Within r2SCAN meta-GGA, Pb$_{2}$MgS$_{3}$ (P$\bar{3}$m1) is found to have a directionally averaged hole effective mass (harmonic mean) of 0.254 m0.
Within TASK, NaAgCdS2 (P3m1) (remark: doubtful) is found to have a directionally averaged hole effective mass (harmonic mean) of 0.445 m0.
BeCd$_{3}$O$_{4}$ (I$\bar{4}$2m) was studied in r2SCAN meta-GGA, where its directionally averaged hole effective mass (harmonic mean) equals 1.533 m0.
Within mTASK, trigonal Cd3SSeTe (P3m1, no. 156) is found to have a directionally averaged hole effective mass (harmonic mean) of 0.347 m0.
CaH4S2Br2 (C2/m) was studied in DFT (PBEsol), where its directionally averaged hole effective mass (harmonic mean) equals 1.258 m0.
Within M11-L, Hg$_{3}$Se$_{2}$Te (C2) (remark: doubtful) is found to have a directionally averaged hole effective mass (harmonic mean) of 1.482 m0.
Within r2SCAN+SOC, Ag$_{2}$InScSe$_{3}$S (P1) (remark: doubtful) is found to have a directionally averaged hole effective mass (harmonic mean) of 0.819 m0.
CaGeF6 (Fm-3m) was studied in vdW-DF2 (remark: doubtful), where its directionally averaged hole effective mass (harmonic mean) equals 4.594 m0.
MgSnF6 (Fm-3m) was studied in DFT (PBEsol) (remark: doubtful), where its directionally averaged hole effective mass (harmonic mean) equals 2.812 m0.
Rb$_{2}$PdF$_{6}$ (P$\bar{3}$m1) was studied in DFT (PBEsol) (remark: doubtful), where its directionally averaged hole effective mass (harmonic mean) equals 5.701 m0.
Within r2SCAN meta-GGA, ordered Sn$_{0.2}$Si$_{0.8}$C (P3m1) is found to have a directionally averaged hole effective mass (harmonic mean) of 0.600 m0.
ordered Al$_{0.75}$In$_{0.25}$P$_{0.5}$As$_{0.25}$Sb$_{0.25}$ (P1) was studied in DFT (PBEsol), where its directionally averaged hole effective mass (harmonic mean) equals 0.229 m0, its isotropic shear modulus μ (Hill approximation) equals 35.77 GPa, its modulus of elasticity (Hill average) equals 91.53 GPa, its frequency of the highest optical mode at Γ in the computed cell equals 422.9 1/cm, its mixing energy relative to In$_{4}$P$_{2}$AsSb and Al$_{4}$P$_{2}$AsSb in the I$\bar{4}$ structure equals 2.071 meV per atom and its Poisson's ratio from the Hill-averaged bulk and shear moduli equals 0.279.
Cs$_{2}$TlTaSe$_{4}$ (I$\bar{4}$2m) was studied in rev-vdW-DF2 (remark: doubtful), where its directionally averaged hole effective mass (harmonic mean) equals 1.189 m0.
Within DFT (PBEsol), LiYNiSi (F$\bar{4}$3m) is found to have a directionally averaged hole effective mass (harmonic mean) of 0.392 m0, an isotropic shear modulus μ (Hill approximation) of 50.57 GPa, a modulus of elasticity (Hill average) of 130.6 GPa, an elastic constant C$_{11}$ of 185.7 GPa and an elastic constant C$_{12}$ of 63.95 GPa.
Within r2SCAN meta-GGA, K2SeO3 (P-3m1) is found to have a directionally averaged hole effective mass (harmonic mean) of 3.694 m0 and a frequency of the highest optical mode at Γ in the computed cell of 833.5 1/cm.
LuSbBr$_{6}$ (C2) was studied in PBEsol+D3(BJ), where its directionally averaged hole effective mass (harmonic mean) equals 1.148 m0.
BeZnCd$_{2}$SeTe$_{3}$ (Amm2) was studied in r2SCAN meta-GGA, where its directionally averaged hole effective mass (harmonic mean) equals 0.255 m0, its frequency of the highest optical mode at Γ in the computed cell equals 433.7 1/cm and its mixing energy relative to BeZn$_{3}$SeTe$_{3}$ and BeCd$_{3}$SeTe$_{3}$ in the Amm2 structure equals 10.35 meV per atom.
ordered Ga$_{0.25}$Al$_{0.75}$Sb$_{0.75}$As$_{0.25}$ (R3m) was studied in vdW-DF3-opt1 (remark: doubtful: the gap is so narrow that the bands may be inverted), where its directionally averaged hole effective mass (harmonic mean) equals 0.101 m0.
Within WC, Y2SSeH2 (P-3m1) is found to have a directionally averaged hole effective mass (harmonic mean) of 0.224 m0.
Rb$_{3}$YCl$_{6}$ (R$\bar{3}$) was studied in r2SCAN meta-GGA (remark: doubtful), where its directionally averaged hole effective mass (harmonic mean) equals 4.908 m0.
NiNb$_{2}$O$_{6}$ (C2/m) was studied in r2SCAN meta-GGA (remark: doubtful), where its directionally averaged hole effective mass (harmonic mean) equals 1.384 m0.
InScGaB$_{2}$N$_{5}$ (Cm) was studied in r2SCAN meta-GGA (remark: doubtful), where its directionally averaged hole effective mass (harmonic mean) equals 0.677 m0.
Within r2SCAN meta-GGA, Sr$_{4}$TiSnO$_{8}$ (C2/m) (remark: doubtful) is found to have a directionally averaged hole effective mass (harmonic mean) of 1.602 m0.
ordered Al$_{0.4}$In$_{0.4}$Ga$_{0.2}$N (R$\bar{3}$m) was studied in TASK, where its directionally averaged hole effective mass (harmonic mean) equals 0.701 m0.
La$_{3}$O$_{4}$I (P4/mmm) was studied in DFT (PBEsol) (remark: doubtful), where its directionally averaged hole effective mass (harmonic mean) equals 2.196 m0.
Within r2SCAN meta-GGA, Sr$_{6}$TiO$_{8}$ (Fm$\bar{3}$m) is found to have a directionally averaged hole effective mass (harmonic mean) of 1.355 m0.
YClBr$_{2}$ (C2/m) was studied in rVV10, where its directionally averaged hole effective mass (harmonic mean) equals 1.364 m0, its isotropic shear modulus μ (Hill approximation) equals 5.97 GPa, its modulus of elasticity (Hill average) equals 15.43 GPa and its Poisson's ratio from the Hill-averaged bulk and shear moduli equals 0.293.
Within r2SCAN+rVV10, MgWSe$_{4}$ (C2/c) (remark: doubtful: the gap is so narrow that the bands may be inverted) is found to have a directionally averaged hole effective mass (harmonic mean) of 0.248 m0.
CsTl2InCl6 (R3) was studied in r2SCAN meta-GGA, where its directionally averaged hole effective mass (harmonic mean) equals 2.634 m0.
Within mBJ, BaZrN$_{2}$O$_{8}$ (P$\bar{3}$m1) (remark: doubtful) is found to have a directionally averaged hole effective mass (harmonic mean) of 3.140 m0.
Within DFT-LDA, ScBiSb2Te6 (R3m) is found to have a directionally averaged hole effective mass (harmonic mean) of 0.119 m0.
CsAlSe$_{3}$ (Cc) was studied in LAK, where its directionally averaged hole effective mass (harmonic mean) equals 1.752 m0.